First-principles data

Si2C3 [I-4m2], under 5 GPa pressure | GFN1-xTB (tight binding) | volume 10 Å³/atom
VPd7 [I4/mmm], +2% uniaxial strain along [110] | r2SCAN meta-GGA | volume 15 Å³/atom
TiPtSi [P-62m] | DFT (PBEsol) | volume 15 Å³/atom
Al5NP3Sb [Cm] | DFT (PBEsol) | volume 19 Å³/atom